{"compound": "Si2H6 on the bare (0001) facet of hexagonal La2O3", "system": "coverage 0.83 per nm², intact", "method": "r2SCAN+rVV10", "remark": "at best metastable, as a reacted form is lower in r2SCAN+rVV10", "deformation energy of the surface [eV]": 0.55, "deformation energy of the adsorbate [eV]": 2.01, "interaction energy of the deformed adsorbate and surface [eV]": -3.28, "nonlocal dispersion term of the adsorption energy [eV]": -0.31}
{"compound": "monolayer H-terminated Ge(110) (one H per top Ge atom) after adsorbing 4.4 HCl molecules per nm²", "system": "1.36 nm² cell", "method": "r2SCAN+rVV10", "remark": "a rebuilt layer, which a real surface needn't reach; from a provisional projection", "mean Cl-Ge ICOHP (added Cl bonded to 1 Ge) [eV]": -6.08, "mean Cl-Ge bond order ICOBI (added Cl bonded to 1 Ge)": 0.85}
{"compound": "reaction Pt(Cp)* + O* → Pt(cyclo[CCHCHCHCH])* + OH* on Pt(111)", "method": "optB88-vdW//rev-vdW-DF2", "remark": "the same calculation in rev-vdW-DF2 missed its lab check", "activation barrier from the separately adsorbed reactants [eV]": 1.19}
{"compound": "m-ZrO2", "system": "Ir dopant on a Zr site, charge +2, spin 3/2, about C1 symmetry", "method": "DD-PBE0 on HSE06 geometries", "net spin on all the Ir atoms [electrons]": 1.61, "net spin on all the O atoms [electrons]": 1.37, "net spin on all the Zr atoms [electrons]": 0.03}
{"compound": "single Co adatom on Cu(100) with Ge in a quarter of its top layer", "method": "transition-state theory on RPBE with r2SCAN+rVV10's prefactor", "remark": "not checked against measurements; the adatom is metastable, as it's lower once it enters or rearranges the surface; the added element's arrangement is assumed; the prefactor is assumed, and may be tenfold off", "rate per path of exchange with a surface atom (25 °C) [s⁻¹]": 4e+09, "rate per path of exchange with a surface atom (100 °C) [s⁻¹]": 1.6e+10, "rate per path of exchange with a surface atom (250 °C) [s⁻¹]": 8.2e+10, "rate per path of exchange with a surface atom (400 °C) [s⁻¹]": 2e+11}
{"compound": "a-InGaZnO4 (cooling rate 3 K/ps)", "system": "O atom (neighbours Zn at 1.91 Å (which has 4 O), Zn at 1.97 Å (4 O), In at 2.02 Å (6 O)), defect-free, quenched sample 2, rearranged to a lower form, 1 eV broadening, energy scale calibrated to ZnO's measured peak", "method": "r2SCAN with a full core hole", "remark": "such values missed their lab check; a learned potential made the glass", "peak energy of the O K-edge absorption (5th of 5 peaks) [eV]": 546.9}
{"compound": "amorphous Ga2O3", "system": "O atom (neighbours Ga at 1.83 Å (which has 4 O), Ga at 1.93 Å (5 O), Ga at 1.97 Å (4 O); 3.03 Å from the defect) at an O vacancy (charge 0; the missing O was bonded to 3 Ga; nearest metals Ga at 1.4 Å, Ga at 1.7 Å, Ga at 2.3 Å, Ga at 3.3 Å and Ga at 3.4 Å), 1 eV broadening, energy scale calibrated to ZnO's measured peak", "method": "r2SCAN with a full core hole", "remark": "not checked against measurements; a learned potential made the glass; includes a lasting rearrangement of the glass", "peak cross-section of the O K-edge absorption (1st of 2 peaks) [Mb]": 1.03, "peak cross-section of the O K-edge absorption (2nd of 2 peaks) [Mb]": 1.14}
{"compound": "cubic ScAl intermetallic", "space_group": "Pm-3m, cubic", "system": "Au diffusing by the vacancy mechanism, on Al's site, paired with a vacancy of Al", "method": "optB86b-vdW on r2SCAN geometries", "remark": "the same calculation in r2SCAN missed its lab check; the whole cell distorts, so it may depend on the cell's size; an upper bound", "activation energy of diffusion at a fixed vacancy concentration [eV]": 2.33}
{"compound": "amorphous In-Ga-Zn oxide (In:Ga:Zn = 4:1:1)", "system": "In atom (neighbours O at 2.02, 2.04, 2.16 and 2.38 Å; H at 1.78 Å; nearest metal Zn at 3.11 Å; 1.78 Å from the defect) at an O vacancy holding two H (charge 0; as two H on metals; the missing O was bonded to 3 In; nearest metals In at 2.1 Å, In at 2.2 Å, In at 2.2 Å, In at 3.0 Å and In at 3.4 Å)", "method": "LAK on r2SCAN geometries", "remark": "such values missed their lab check, which had only other elements; a learned potential made the glass", "quadrupole coupling C_Q of ¹¹⁵In [MHz]": -267, "field-gradient asymmetry η": 0.81}
{"compound": "reaction Ru(chd)(CO)3* → Ru(chd)(CO)2* + CO* on Ru(10-11)", "system": "chd: 1,3-cyclohexadiene", "method": "harmonic transition-state theory on optB88-vdW//rev-vdW-DF2", "remark": "the same calculation in rev-vdW-DF2 missed its lab check on barriers; no saddle, as the path falls straight to the products", "log10 of the forward rate constant in s⁻¹ (200 °C)": 11.6, "log10 of the forward rate constant in s⁻¹ (300 °C)": 11.9, "log10 of the forward rate constant in s⁻¹ (400 °C)": 12.0, "log10 of the backward rate constant in s⁻¹ (300 °C, per site at unit coverages)": 7.1, "log10 of the reaction probability per collision from the gas (300 °C)": 0.0}
{"compound": "an O vacancy in amorphous In2O3 (in cells of 150 atoms)", "system": "mean over sites", "method": "r2SCAN + transition-state theory", "remark": "a learned potential made the glass; not checked against measurements; leaves out hops that are too fast for the theory, which lowers the mean", "log10 of the lowest-barrier hop's rate per second (charge +2, the vacancy moves, at 100 °C)": 3.9, "log10 of the lowest-barrier hop's rate per second (charge +2, the vacancy moves, at 250 °C)": 6.4, "log10 of the lowest-barrier hop's rate per second (charge +2, the vacancy moves, at 400 °C)": 7.9}
{"compound": "a-AlN", "system": "reaction Al-N + H2S → Al-SH + H-N of one molecule with one Al-N bond, at one 1.97 Å bond picked as typical, with the attacked Al bonded to 4 N, and the leaving N to 4 Al at angles of 89°, 107° and 112° to the bond", "method": "r2SCAN+rVV10", "remark": "a learned potential made the glass; other bonds change too; the molecule falls apart with no barrier", "zero-point correction to the reaction energy (from the free gas and the empty glass) [eV]": 0.20}
{"compound": "amorphous indium zinc oxide with an atomic In:Zn ratio of 2:1", "system": "In atom (with a share of the trapped electrons; neighbours O at 2.04, 2.19 and 2.51 Å; nearest metal In at 2.88 Å; 2.97 Å from the defect) at an O vacancy holding one H (charge -1; as H on metal; the missing O was bonded to 3 In; nearest metals In at 1.8 Å, In at 2.0 Å, In at 3.0 Å, In at 3.5 Å and Zn at 3.5 Å)", "method": "HSE06 ΔSCF on r2SCAN geometries", "remark": "not checked against measurements; a learned potential made the glass; it may ionize in a larger cell; metals trap two of the electrons, and in HSE06 such forms are almost never as stable as charge +1; includes a lasting rearrangement of the glass; without the cell's charged background, about 0.2 eV higher per unit of positive charge", "core-level In 3d binding-energy shift (relative to its element's mean in the defect-free film) [eV]": -0.55}
{"compound": "monoclinic HfO2", "space_group": "P21/c", "system": "Mg on Hf's site next to W on Hf's site, charge -1, spin 1/2, about C1 symmetry, nucleus: Mg with 7 O at 2.04 to 2.46 Å, part of the defect, 3.19 Å from the atom with the most spin", "method": "hybrid DFT (HSE06)", "remark": "the isotropic part lacks core polarization", "principal ²⁵Mg hyperfine value (smallest in size) [MHz]": -1.54, "principal ²⁵Mg hyperfine value (middle in size) [MHz]": -1.55, "principal ²⁵Mg hyperfine value (largest in size) [MHz]": -2.10}
{"compound": "reactant complex of the gas-phase oxidative addition Pt(acac)2 + CH3OH → PtH(CH3O)(acac)2", "system": "singlet; acac: acetylacetonate", "method": "PW6B95-D3(BJ)//ωB97X-D3(BJ)", "remark": "not checked against measurements", "enthalpy at 298 K relative to the separated reactants [kJ/mol]": -27.8}
{"compound": "layered hexagonal polymorph of Al0.75Sc0.25N (kept unbuckled) containing 8.33% silicon in its cation sublattice and 8.33% carbon in its anion sublattice", "system": "stress-free, one quasi-random Al32Sc12Si4C4N44 cell", "method": "DFT-PBEsol", "remark": "not checked against measurements", "lattice constant a [Å]": 3.388, "lattice constant c [Å]": 4.284}